Simulation summary

1. Lu2Ru2Rh15 (#166): r2SCAN meta-GGA total magnetic moment per atom 0.00 μB per atom
2. MnZnGe (#129): r2SCAN meta-GGA (remark: the magnetic order is undecided) total magnetic moment per atom 0.00 μB per atom
3. Li2AgLuCl6 (P-31c): r2SCAN meta-GGA total magnetic moment per atom 0.00 μB per atom
4. CsKSnTe3 (#63): GGA-PBE total magnetic moment per atom 0.00 μB per atom
5. TaNi3B4 (#176): GGA-PBE total magnetic moment per atom 0.00 μB per atom
6. TeO3 (R-3c): r2SCAN+rVV10 total magnetic moment per atom 0.00 μB per atom
7. Gd4Ni3Ru3Ga2 (R-3m): r2SCAN meta-GGA (remark: the magnetic order is undecided) total magnetic moment per atom 2.25 μB per atom
8. scandium oxychloride (ScOCl) (#59): HSE06+D3 total magnetic moment per atom 0.00 μB per atom
9. NaRh2H7 (Cmmm): r2SCAN meta-GGA total magnetic moment per atom 0.00 μB per atom
10. Ba2FeRuO6 (#12): PBE+U total magnetic moment per atom 0.00 μB per atom
11. KTiF5 (C2221): GGA-PBE total magnetic moment per atom 0.00 μB per atom
12. Ba2Pd3Si5 (#72): r2SCAN meta-GGA total magnetic moment per atom 0.00 μB per atom